tetragonal BaZn2AsSb [P4/nmm], (100) surface plane, thickness t = 7.3 Å; HSE06 hybrid DFT; density of electronic states g(E) within roughly 0.2 eV on either side of the Fermi level 0.304 states/eV per atom
tetragonal Ca6LaTe8 [I4/mmm], V_Ca^{0}, 30-atom supercell, elemental reference states; DFT (PBEsol); formation enthalpy 5.5 eV
PtNi2 [C2/m], (100) surface, 3.9 Å film; DFT (PBEsol); calculated Eg 0.0 eV
rhombohedral Zr2Al2Si2C5 [R-3m], Al_Zr^{0}, 33-atom supercell, elemental reference states; r2SCAN meta-GGA; formation enthalpy 2.5 eV
monoclinic Mn2Fe [C2/m]; MEAM (force field); polycrystalline shear modulus in the Voigt-Reuss-Hill approximation 37.65 GPa; Young's modulus (Voigt–Reuss–Hill average) 104.0 GPa; Poisson's ratio (Hill) 0.381; longitudinal wave speed cL in a polycrystal 5.103 km/s; transverse acoustic velocity vT in polycrystalline form 2.236 km/s; θD from elastic constants 326.7 K
RaSrHfSnO6 [F-43m], K substituting for Ra, 1 in 4; TM; calculated largest energy gap near the Fermi level 4.128 eV; calculated gap between the highest occupied and lowest unoccupied levels 0.000 eV
orthorhombic Pt6Cu5Sb [Immm], (001) surface plane, thickness t = 17.8 Å; r²SCAN+SOC; work function 5.1 eV
hexagonal CaMg6Zn6 [P6/mmm], (10-11) surface plane, thickness t = 12.6 Å; GAM (remark: doubtful); density of electronic states g(E) within roughly 0.2 eV on either side of the Fermi level 0.370 states/eV per atom
Y3NiSn5 [P31m], neutral Sn vacancy (9-fold site), 27-atom cell, from the pure elements; GAM (remark: doubtful: it includes the strain energy of another functional's geometry); formation enthalpy 1.1 eV
In5P4Sb [Cm], neutral In vacancy (site 5 of 5), 30-atom cell, from the pure elements; HSE06 hybrid DFT (remark: doubtful: it includes the strain energy of another functional's geometry); formation enthalpy 5.0 eV
alpha-TeVO4, (001) surface plane, thickness t = 18.1 Å; r2SCAN meta-GGA; largest atomic spin magnetic moment 0.848 μ_B
monoclinic AsSBr [P2_1/m], 2D slab, 1L; HISS; calculated minimum direct band gap 2.611 eV